When a free-standing (010) slab of polar orthorhombic (Pca21) ZrO2 with 6 cation layers (polar axis c, with 1 HCl taken up on each face per 27 Å² cell) is calculated with LDA on r²SCAN+rVV10 geometries (remark: not checked against measurements), the surface formation energy (mean of both faces, relative to the crystal and free HCl at 0 K) is 0.55 J/m^2, the relative energy ΔE taking the bulk m-phase (P21/c) and isolated HCl at 0 K as zero is 193.6 meV per cation, the ΔE_bulk of the parent phase relative to the m-phase (P21/c) is 40.1 meV per cation and the ΔE per adsorbed HCl with respect to the clean film (negative when adsorption is favored) is -2.308 eV. We ran one-shot HSE06 on r²SCAN+rVV10 orbitals and geometries on a freestanding (-101)-oriented monoclinic Hf0.5Zr0.5O2 (P21/c) thin film with a thickness of 8 cation layers (Hf and Zr in alternate planes, with 5 H2O taken up on each face per 35 Å² cell) (remark: the same calculation in r2SCAN+rVV10 missed its lab check) and found that its surface formation energy (mean of both faces, relative to the crystal and free H2O at 0 K) is -0.59 J/m^2 and its ΔE per adsorbed H2O with respect to the clean film (negative when adsorption is favored) is -0.876 eV. We ran rev-vdW-DF2 on the AlCu(100) surface in No. 12 (outer planes as cut: Al/Al/Cu/Cu at depths of 0.0/0.3/1.2/1.3 Å, axes: 12.1 × 4.1 × 6.9 Å) (remark: not checked against measurements) and found that its surface formation energy (at mid-range chemical potentials) is 1.55 J/m^2, its surface formation energy (Al-poor limit) is 1.60 J/m^2 and its surface formation energy (Al-rich limit) is 1.49 J/m^2. We ran LDA on rescaled PBEsol geometries on the (11 -1 1) facet of Cu in No. 225 (unreconstructed, vicinal to (100)) (remark: not checked against measurements) and found that its surface formation energy is 2.03 J/m^2. When a freestanding (-111)-oriented monoclinic HfO2 (P21/c) thin film with a thickness of 8 cation layers (with 4 H2O taken up on each face per 44 Å² cell) is calculated with one-shot HSE06 on r²SCAN+rVV10 orbitals and geometries (remark: the same calculation in r2SCAN+rVV10 missed its lab check), the surface formation energy (mean of both faces, relative to the crystal and free H2O at 0 K) is -0.31 J/m^2 and the ΔE per adsorbed H2O with respect to the clean film (negative when adsorption is favored) is -0.975 eV. We ran one-shot HSE06 on r²SCAN+rVV10 orbitals and geometries on a freestanding (100)-oriented rutile TiO2 (P42/mnm) film 6 cation layers thick (2×2 cell, with 1 × (O replaced by 2 F) on each face per 54 Å² cell) (remark: not checked against measurements) and found that its surface formation energy (mean of both faces, relative to the crystal and free HF and H2O at 0 K) is 0.35 J/m^2, its E_sub per substitution of 2 F for one O on the pristine slab, using HF and producing H2O (negative when energetically favoured) is -1.363 eV and its Δ(E_vac − E_VBM) relative to the bare film (bulk VBM, mean of the two faces) is 0.18 eV. We ran rev-vdW-DF2 on the TiSi(110) surface in No. 62 (outer planes as cut: Si/Ti/Ti/Si at depths of 0.0/0.4/0.9/1.3 Å, axes: 6.5 × 3.6 × 5.0 Å) (remark: not checked against measurements) and found that its surface formation energy is 2.08 J/m^2. When the (211) surface of WSi2 in I4/mmm (outer planes as cut: W/Si/Si/W at depths of 0.0/0.5/0.9/1.4 Å, axes: 3.2 × 3.2 × 7.9 Å) is calculated with r²SCAN+rVV10//rev-vdW-DF2 (remark: not checked against measurements), the surface formation energy (at mid-range chemical potentials) is 3.62 J/m^2. We ran RPBE on rescaled PBEsol geometries on the AlNi(401) surface in No. 221 (unreconstructed, vicinal to Al-ended (100), lowest-energy edge termination in PBEsol at midway chemical potentials, whose least coordinated atom is Al with 8 neighbours, with 0.5 fewer Al atoms per period than the crystal and its terraces would have) (remark: not checked against measurements) and found that its surface formation energy (chemical potentials midway between the pure elements' limits) is 1.79 J/m^2. We ran PBEsol on r²SCAN+rVV10 geometries on a freestanding (101)-oriented rutile GeO2 (P42/mnm) film 7 cation layers thick (bare) (remark: not checked against measurements) and found that its surface formation energy (mean of both faces) is 1.61 J/m^2, its total energy minus that of the bulk rutile (P42/mnm) phase is 332.1 meV per cation and its magnitude of the vacuum-level step across the film is 0.00 eV. We ran PBEsol on r²SCAN+rVV10 geometries on a free-standing α-Al2O3(10-10) slab (corundum, R-3c) with 12 cation layers (indexed on a 4.8 × 4.8 × 13.0 Å cell, with 3 H2O taken up on each face per 62 Å² cell) (remark: the same calculation in r2SCAN+rVV10 missed its lab check) and found that its surface formation energy (mean of both faces, relative to the crystal and free H2O at 0 K) is 0.73 J/m^2 and its ΔE per adsorbed H2O with respect to the clean film (negative when adsorption is favored) is -2.000 eV. We ran RPBE//rev-vdW-DF2 on the Al3Zr(101) surface in No. 139 (outer planes as cut: Al/Al/Al/Al at depths of 0.0/0.5/1.0/1.5 Å, number 1 by rising energy of 2 such terminations, which differ deeper down, axes: 4.0 × 4.0 × 17.3 Å) (remark: not checked against measurements) and found that its surface formation energy (at mid-range chemical potentials) is 1.47 J/m^2. When a freestanding (10-10)-oriented film of wurtzite ZnO (P63mc, 6 cation layers thick) (2×1 cell, with 1 × (O replaced by 2 Cl) on each face per 34 Å² cell) is calculated with LDA on r²SCAN+rVV10 geometries (remark: not checked against measurements), the surface formation energy (mean of both faces, relative to the crystal and free HCl and H2O at 0 K) is 0.03 J/m^2, the energy relative to the bulk wurtzite (P63mc) phase and free HCl and H2O at 0 K is 4.9 meV per cation, the E_sub per substitution of 2 Cl for one O on the pristine slab, using HCl and producing H2O (negative when energetically favoured) is -2.319 eV and the magnitude of the vacuum-level step across the film is 0.01 eV. We ran rev-vdW-DF2 on the AlRh(210) surface in No. 221 (outer planes as cut: Al/Rh/Al/Rh at depths of 0.0/0.7/1.3/2.0 Å) (remark: not checked against measurements) and found that its surface formation energy (at mid-range chemical potentials) is 2.18 J/m^2, its surface formation energy (Al-poor limit) is 2.55 J/m^2 and its surface formation energy (Al-rich limit) is 1.80 J/m^2. We ran r²SCAN on r²SCAN+rVV10 geometries on a freestanding (10-10)-oriented film of wurtzite GaN (P63mc, 6 cation layers thick) (in-plane lattice relaxed, with areas as cut, bare) (remark: not checked against measurements) and found that its surface formation energy (mean of both faces) is 1.86 J/m^2, its E − E_bulk(wurtzite, P63mc) is 320.4 meV per cation and its magnitude of the vacuum-level step across the film is 0.00 eV. We ran PBEsol on r²SCAN+rVV10 geometries on c-CeO2(100) (fluorite, Fm-3m, free-standing slab, 6 cation layers) (with 1 NH3 taken up on each face per 29 Å² cell) (remark: not checked against measurements) and found that its surface formation energy (mean of both faces, relative to the crystal and free NH3 at 0 K) is 1.18 J/m^2, its energy relative to the bulk cubic (fluorite, Fm-3m) phase and free NH3 at 0 K is 361.1 meV per cation and its ΔE per adsorbed NH3 with respect to the clean film (negative when adsorption is favored) is -0.846 eV.